Within RPBE-D3//r2SCAN+rVV10, SiH2(NHtBu)2 adsorbed on Si(100)-(2×1), with one Cl on each dimer atom (coverage 0.42 per nm², intact) (remark: not checked against measurements) is found to have an energy of adsorption, negative when adsorption is favorable of -0.45 eV.
Within rev-vdW-DF2//r2SCAN+rVV10, CO adsorbed on α-quartz SiO2(0001) with 9.7 × 10¹⁴ geminal silanols per cm² (coverage 0.70 per nm², intact) (remark: the same calculation in r2SCAN+rVV10 missed its lab check) is found to have an energy of adsorption, negative when adsorption is favorable of -0.13 eV.
Within vdW-DF2, atomic O adsorbed on TiN(111), with a full layer of O in the places of the next N (coverage 1.08 per nm²) (remark: not checked against measurements; an idealized termination; a bond of the surface opens) is found to have an energy of adsorption, negative when adsorption is favorable of -6.13 eV and an adsorption energy E_ads, with ½ E(O2) as the adsorbate reference of -3.44 eV.
O3/β-Si3N4(0001) with 6.0 NH2 and 6.0 NH per nm² (coverage 0.67 per nm², intact) was studied in rev-vdW-DF2//r2SCAN+rVV10 (remark: not checked against measurements; the gap nearly closes, so it's sensitive to the cell and method; at best metastable, as a reacted form is lower in r2SCAN+rVV10), where its energy of adsorption, negative when adsorption is favorable equals -0.63 eV.
Ru(chd)(CO)3 adsorbed on Ru(0001) (chd: 1,3-cyclohexadiene) was studied in rev-vdW-DF2 (remark: this method missed its lab check), where its Ead (negative = bound) equals -3.74 eV and its formation energy relative to Ru(s), CH4(g), H2O(g) and H2(g) equals 8.28 eV.
Ti(OMe)4 adsorbed on bare anatase TiO2(101) (coverage 0.86 per nm², intact) was studied in RPBE-D3//r2SCAN+rVV10 (remark: not checked against measurements; counts from the monomer, though the vapour can be largely dimers), where its energy of adsorption, negative when adsorption is favorable equals -2.00 eV.
Within r2SCAN+rVV10, SiF2 adsorbed on the clean W(110) surface (coverage 0.88 per nm², intact) (remark: this method missed its lab check) is found to have an energy of adsorption, negative when adsorption is favorable of -3.04 eV.
HfCp(NMe2)3 adsorbed on Si0.5Ge0.5(100)-(2×1), with one H on each dimer atom (coverage 0.82 per nm², intact) was studied in RPBE-D3//r2SCAN+rVV10 (remark: not checked against measurements; one random arrangement of the alloy), where its energy of adsorption, negative when adsorption is favorable equals -0.64 eV.